Computed values

Q: What does optB86b-vdW give for AbA-BcB-AbA-BcB-CaC-AbA-stacked 6L WSe2 (stacking notation starts at the bottom, capitals mark anions) (remark: not checked against measurements; sensitive to the choice of valence shells)?
A: The spacing between the facing atomic planes of layers 1 and 2 (from the bottom) is 3.196 Å, the spacing between the facing atomic planes of layers 2 and 3 (from the bottom) is 3.197 Å, the spacing between the facing atomic planes of layers 3 and 4 (from the bottom) is 3.198 Å, the spacing between the facing atomic planes of layers 4 and 5 (from the bottom) is 3.197 Å and the spacing between the facing atomic planes of layers 5 and 6 (from the bottom) is 3.197 Å.

Task: estimate the DFT (LDA) result for a 4-layer GaS stack in AbbA BccB CaaC AccA stacking order (stacking notation starts at the bottom, capitals mark anions) (remark: not checked against measurements).
Answer: spacing between the facing atomic planes of layers 1 and 2 (from the bottom) 3.014 Å, spacing between the facing atomic planes of layers 2 and 3 (from the bottom) 3.013 Å and spacing between the facing atomic planes of layers 3 and 4 (from the bottom) 3.060 Å

Task: estimate the optB86b-vdW result for a 6-layer stack of MoS2 in AbA BcB CaC AbA BcB AbA stacking (sites lettered from the bottom, anions in capitals) (remark: not checked against measurements).
Answer: spacing between the facing atomic planes of layers 1 and 2 (from the bottom) 3.037 Å, spacing between the facing atomic planes of layers 2 and 3 (from the bottom) 3.035 Å, spacing between the facing atomic planes of layers 3 and 4 (from the bottom) 3.035 Å, spacing between the facing atomic planes of layers 4 and 5 (from the bottom) 3.035 Å and spacing between the facing atomic planes of layers 5 and 6 (from the bottom) 3.037 Å

Q: What does r²SCAN+rVV10 give for a 6-layer stack of BN in Ab Bc Ca Ab Ca Ab stacking (stacking notation starts at the bottom, capitals mark anions)?
A: The spacing between the facing atomic planes of layers 1 and 2 (from the bottom) is 3.277 Å, the spacing between the facing atomic planes of layers 2 and 3 (from the bottom) is 3.263 Å, the spacing between the facing atomic planes of layers 3 and 4 (from the bottom) is 3.261 Å, the spacing between the facing atomic planes of layers 4 and 5 (from the bottom) is 3.260 Å and the spacing between the facing atomic planes of layers 5 and 6 (from the bottom) is 3.275 Å.